DFT results

DFT (LDA) run on FeRuCo2Ni2 (Pc), 2 + 2 superlattice finished: density of states within about 0.4 eV of the Fermi energy = 1.504 states/eV per atom, electron spin polarization in an energy window around EF = -20.09 %, largest on-site spin moment = 2.283 Bohr magnetons
DFT-PBEsol run on CoNiGe₄ (R-3m) finished: ΔHf = -0.23 eV atom⁻¹
DFT-PBEsol run on tungsten telluride, two-dimensional crystal, two monolayers in the same orientation, tellurium above tellurium finished: IP = 4.75 eV
DFT-PBE run on Zn₂STe (P3m1) finished: ΔHf = -0.57 eV atom⁻¹